First-principles data

MgLi2SiTe4 (I-42m), +2% uniaxial strain along [100], other dimensions held; r2SCAN; energy relative to the unstrained cell: 1.622 meV/atom; uniaxial stress, positive in tension: 0.852 GPa
BaMgCu₂Al₂ (#164); r2SCAN; volume: 21.6 Å³/atom
Sc₂ZnAl (#123), (110)-plane biaxial strain: +3%; SG4; density of states within about 0.2 eV of the Fermi level: 0.667 states/eV per atom; mean Fermi velocity: 3.456 10⁵ m/s; energy relative to the unstrained cell: 18.07 meV/atom; mean in-plane stress, positive in tension: 5.015 GPa
Ca₃AlGa₂Si₂NbO₁₄ (#5); r2SCAN+D3(BJ) (remark: doubtful: it includes the strain energy of another functional's geometry); energy of mixing from Ca3Al3Si2NbO14 and Ca3Ga3Si2NbO14 in the P321 structure: 0.359 meV/atom
Hg₃Zn₄Se₇ (#119); PBEsol+D3; calculated band gap: 0.26 eV
In₃As₂ (#166); PBEsol; lowest optical phonon at the zone centre (negative if imaginary): 62.62 cm⁻¹
SrTa2O6 (C2/m), +2.4% shear strain between [100] and [010]; r2SCAN (remark: without LO-TO splitting); top optical phonon: 859 cm-1
LaFeGe₃ (#107), (001)-plane biaxial strain: -0.75%; r2SCAN; lowest optical phonon at the zone centre (negative if imaginary): 100.1 cm⁻¹
Mg5S4Te (I-4m2); LDA; energy of formation: -1.35 eV/atom
K₂Na₂SiO₄ (#12); r2SCAN (remark: without LO-TO splitting); top optical phonon: 684 cm-1
LiLuNiSn (#216), +2% biaxial strain in (001), no Poisson relaxation; PBEsol; lowest optical phonon at the zone centre (negative if imaginary): 135.8 cm⁻¹
LiAuH₂ (#166), under uniaxial strain of +3% in the [0001] direction, other dimensions fixed; mBEEF; calculated smallest direct gap: 0.895 eV
Sc6CuAuIn4 (I4/mmm); PBEsol; longitudinal speed of sound in a polycrystal: 4.484 km/s; transverse speed of sound in a polycrystal: 2.410 km/s; elastic Debye temperature: 293.3 K
Mn₂RhIn (#216); PET-OMat-S (machine-learned potential) (remark: not the ground state); lowest optical phonon at the zone centre (negative if imaginary): 141.7 cm⁻¹
TlNbO₃ (#160); r2SCAN; lattice constant a: 5.795 Å; lattice constant c: 7.149 Å; density: 8.273 g/cm³; mean distance to the nearest neighbour: 2.055 Å; mean distance from Nb to its 3 nearest neighbours: 1.875 Å
ZrAuCu₂ (#25); WC; energy of formation: -0.22 eV/atom
Sr2Au (I4/mcm); OFR2 (remark: doubtful: it includes the strain energy of another functional's geometry); energy of formation: -0.49 eV/atom
Nb7Cr (Cmmm); SevenNet-0 (machine-learned potential); lowest optical phonon at the zone centre (negative if imaginary): 64.62 cm⁻¹
MgZn₄Se₅ (#119); PBEsol; volume: 23.1 Å³/atom
CsPOBrCl3 (P1); PBEsol (remark: without LO-TO splitting); top optical phonon: 1183 cm-1
berndtite (SnS₂) (#164), sheared by +1.5% between the [112̄0] and [11̄00] axes; HSE06+D3(BJ); calculated smallest direct gap: 2.765 eV; vs expt.: unstrained SnS2 (CdI2 type (C6), P-3m1): smallest direct gap = 2.88 eV (direct transition, optical absorption)
Mg2GeO4 (Imma), +2% uniaxial strain along [001]; HISS; calculated band gap: 6.21 eV; vs expt.: Mg2GeO4 (spinel, Fd-3m): optical gap = 5.1 eV (film, spectroscopic ellipsometry)
In₄PAs₂Sb (#82); PBEsol0; calculated smallest direct gap: 0.897 eV
HfCuSi₂ (#129); PBEsol; density of states within about 0.2 eV of the Fermi level: 0.405 states/eV per atom